6H-Ba₃YRu₂O₉ | r2SCAN and HSE06 | electronic permittivity: 5.55 | ionic permittivity: 18.7 | refractive index: 2.36 | birefringence: 0.500 | reflectance below the gap: 0.163 | electronic polarisability: 31.5 Å³ per formula unit
BaGd2O4 in Fd-3m | r2SCAN and HSE06 | electronic permittivity: 3.55 | ionic permittivity: 13.4 | refractive index: 1.89 | birefringence: 0.000 | reflectance below the gap: 0.094 | electronic polarisability: 14.1 Å³ per formula unit